DFT results

formula	system	theory	remark	result
α-cristobalite SiO2(101) with 4.9 single silanols per nm²	O atom (in C4H12NO3Si; bonded to H and O; donating an H bond to O) of the adsorbed product of the step O-SiH2(NEt2)* + O3 → O-SiH2(NEtCHMe-OOOH)* (earlier: SiH2(NEt2)2 binds at O-H and loses NEt2 as HNEt2), coverage 0.61 per nm²	r2SCAN ΔSCF on r2SCAN+rVV10 geometries	its lab check passed, but had no case like this; the product may have lower forms	O 1s XPS shift due to initial-state effects, measured from the substrate's own peak 1.68 eV
bare h-La$_{2}$O$_{3}$(0001)	O atom (bonded to C; O-C 1.15 Å) of intact adsorbed Mo(CO)6, adsorbed at a surface density of 0.83 × 10¹⁴ per cm²	r2SCAN ΔSCF on r2SCAN+rVV10 geometries	its lab check passed, but had no case like this; the substrate's O line converged slowly; a bond of the surface opens	O 1s XPS shift due to initial-state effects, measured from the substrate's own peak 3.25 eV
hydroxylated β-Ga$_{2}$O$_{3}$(010) (5.8 terminal OH/nm², 5.8 bridging OH/nm²)	O atom (in C4H10GaO3; bonded to H and O; donating an H bond to O) of the adsorbed product of the step O-GaEt2* + O3 → O-GaEt(CH2CH2-OOOH)* (earlier: GaEt3 binds at O-H and loses Et as C2H6), adsorbed at a surface density of 0.73 × 10¹⁴ per cm²	r2SCAN ΔSCF on r2SCAN+rVV10 geometries	its lab check passed, but had no case like this; the product may have lower forms	O 1s XPS shift due to initial-state effects, measured from the substrate's own peak 1.72 eV
m-ZrO$_{2}$	defect pair of zirconium-site strontium and oxygen-site chlorine ($\mathrm{Sr_{Zr}}$–$\mathrm{Cl_{O}}$), charge +3, on the O site with 3 Zr at 2.05 to 2.16 Å, atom: O with 1 Cl at 1.71 Å, 2 Zr at 2.17 to 2.39 Å and 1 Sr at 2.36 Å, 1.7 Å from the defect	r2SCAN ΔSCF	such values missed their lab check	initial-state contribution to the O 1s core-level shift relative to the same site in the perfect crystal 2.71 eV
0.25 ML O(fcc)/Ir(111)-(2×2)	O atom (in C10H10Co2O4; bonded to C; O-C 1.15 Å; one of 2 alike) of reacted dicobalt hexacarbonyl tert-butylacetylene (split into C10H10Co2O4 (on Ir), CO (on Ir and O) and CO2 (with O from the slab, with no bond to the surface)), adsorbed at a surface density of 0.98 × 10¹⁴ per cm²	r2SCAN ΔSCF on r2SCAN+rVV10 geometries	not checked against measurements; other products may be lower	initial-state part of the O 1s shift (relative to O bonded to C in gaseous CCTBA, after adding the adsorbate-free surface's work function) 0.41 eV
hydroxyl-terminated α-Al$_{2}$O$_{3}$(0001) at a bridging OH coverage of 15.3 nm⁻²	O atom (in C4H10AlO4; bonded to 2 O) of the adsorbed product of the step O-AlMe(OiPr)* + O3 → O-AlMe(OCMe2-OOOH)* (earlier: AlMe2(OiPr) monomer binds at O-H and loses Me as CH4), adsorbed at a surface density of 0.73 × 10¹⁴ per cm²	r2SCAN ΔSCF on r2SCAN+rVV10 geometries	not checked against measurements; the product may have lower forms	initial-state part of the O 1s shift (relative to O bonded to 2 O in gaseous O3) -6.17 eV
pristine (001) facet of m-HfO$_{2}$	O atom (bonded to O, and to O of the surface) of intact adsorbed O3, adsorbed at a surface density of 0.95 × 10¹⁴ per cm²	r2SCAN ΔSCF on r2SCAN+rVV10 geometries	not checked against measurements; the surface is metastable, as it has a lower form; at best metastable, as a reacted form is lower; a bond of the surface opens	initial-state contribution to the O 1s core-level shift relative to O bonded to O in gas-phase O$_{3}$ 1.42 eV
hydroxylated anatase TiO$_{2}$(001) surface (4.7 terminal OH/nm²)	O atom (in HO2; bonded to O, and to Ti of the surface; accepting an H bond from O) of the adsorbed product of the step OH* + H2O2 → OOH* + H2O, adsorbed at a surface density of 0.78 × 10¹⁴ per cm²	r2SCAN ΔSCF on r2SCAN+rVV10 geometries	not checked against measurements; the real surface's full reconstruction is left out; the product may have lower forms	O 1s initial-state CLS relative to the O bonded to H and O in the free H$_{2}$O$_{2}$ molecule 0.43 eV
SiO2 on Si(001) (model 3)	O atom (bonded to 2 Si at 1.59 to 1.70 Å with an angle of 151°; 3.8 Å from the defect's centre; 0.2 Å into the Si from the interface) at a Si vacancy (charge +1; spin moment 1 μB; 3.4 Å into the Si from the interface) in a stack	PBEsol ΔSCF on HSE06 geometries	atoms' shifts narrowly missed their lab check; one small model of the interface; atoms move off their sites; the defect has rebonded away from its first site; includes this model's interface dipole	O 1s core-level shift in the initial-state approximation, relative to the average for atoms inside the amorphous SiO$_{2}$ in the absence of the defect 1.41 eV; core-hole relaxation contribution to the O 1s chemical shift vs. the defect-free a-SiO$_{2}$ interior average -1.71 eV
HfO$_{2}$ (amorphous) on WS$_{2}$ (monolayer)	O atom (bonded to 3 Hf at 2.00 to 2.18 Å; 2.4 Å from the defect's centre; 4.1 Å into the amorphous HfO2 from the interface) at an O vacancy (charge +1; spin moment 1 μB; 3.2 Å into the amorphous HfO2 from the interface) in a stack	PBEsol ΔSCF on HSE06+D3(BJ) geometries	atoms' shifts narrowly missed their lab check; one small model of the interface	O 1s core-level shift in the initial-state approximation, relative to the average for atoms inside the amorphous HfO$_{2}$ in the absence of the defect 0.46 eV; core-hole relaxation contribution to the O 1s chemical shift vs. the defect-free a-HfO$_{2}$ interior average -0.11 eV
a-Si$_{2}$N$_{2}$O terminated by NH$_{2}$ (1.7 nm⁻²), OH (3.4 nm⁻²) and NH (3.4 nm⁻²)	O atom (bonded to N of the surface; accepting an H bond from O) of reacted O3 (split into O2 (on Si) and H2NO (with NH2 from the slab, with no bond to the surface)), adsorbed at a surface density of 0.85 × 10¹⁴ per cm²	r2SCAN ΔSCF on r2SCAN+rVV10 geometries	its lab check passed, but had no case like this; one small patch, and a learned potential made the glass; the surface is metastable, as it has a lower form; other products may be lower	O 1s XPS shift due to initial-state effects, measured from the substrate's own peak 2.37 eV